Simulation summary

r2SCAN run on amorphous InGaZnO4, In atom (bonded to 5 O; 3.83 Å from the defect) at interstitial H (charge +1; as a hydroxyl; nearest metals In at 2.4 Å, In at 2.6 Å, Ga at 2.9 Å, In at 3.0 Å and Ga at 3.1 Å) (remark: such values missed their lab check, which had only other elements; a learned potential made the glass) finished: ¹¹⁵In nuclear quadrupole coupling constant (C_Q) = 190 MHz, EFG asymmetry parameter η = 0.30
PBEsol ΔSCF on r2SCAN geometries run on diamond cubic Si (Fd-3m), F interstitial, charge +1, atom: Si with 1 F at 1.75 Å and 3 Si at 2.33 Å, 1.7 Å from the defect (remark: such values missed their lab check; one k-point can split like atoms by about 0.3 eV; the frozen core may make Si's shifts 10 to 20% too large) finished: ΔEB(Si 2p) relative to the perfect crystal = 1.42 eV
rev-vdW-DF2 run on further Cl atom added to Mo(110) with an existing Cl coverage of 7.1 atoms nm⁻², A = 1.12 nm² (remark: this method missed its lab check on clean surfaces; the layer rearranges into a higher form than its reference, and a lower one may exist) finished: adsorption energy (negative values indicate binding) = -3.55 eV, change in adsorption energy relative to the clean surface (positive = weaker binding) = 0.87 eV
ωB97M-V//ωB97X-D3(BJ) run on the gas-phase dissociation CoCl2(NH2)⁺ → CoCl2 + NH2⁺ (remark: not checked against measurements) finished: energy of dissociation at 0 K = 2.55 eV
r2SCAN+rVV10 on rescaled rev-vdW-DF2 geometries run on O absorbed interstitially just under the (111) surface of Cu, O adlayer at 5.9 at./nm² (3 at./cell), most weakly held atom buried at its energetically preferred site 2.15–4.3 Å down, rest of the layer still on the surface (remark: the same calculation in rev-vdW-DF2 missed its lab check on pure metals; metastable, as a structure with another adatom moved lies lower) finished: relative energy (on-surface oxygen taken as zero) = 1.62 eV
r2SCAN-D4/SMD//B3LYP-D4 run on aqueous reaction with reactants H2O and GeHF(GeH3)2 and products GeH4 and GeHF(OH)(GeH3), 1 molar in pure water, molecules treated as undissociated, explicit solvent omitted (remark: checked against only a few measurements) finished: ΔrG(25 °C) = -16.4 kJ/mol
ωB97M-V//ωB97X-D3(BJ) run on gaseous RuOI⁺, singlet, cation of: iodooxoruthenium (remark: the triplet is spin-contaminated, so the true gap may differ much; a ground state's spin is unsure; spin-contaminated) finished: singlet-to-triplet electronic energy change = 0.31 eV
HSE06 run on three-coordinated Si defect (2 × Si, 1 × O neighbors) near the interface of Si(001) with Al2O3, 0.6 Å into the Si from interface 1, the upper (001) face of Si against Al2O3, total charge 0, reaction: Si• + HCl → Si-Cl + H (remark: one path at one site in one model; the released atom ends up bonded, not free; the products have a lower arrangement; not checked against measurements) finished: ΔE_rxn = -0.72 eV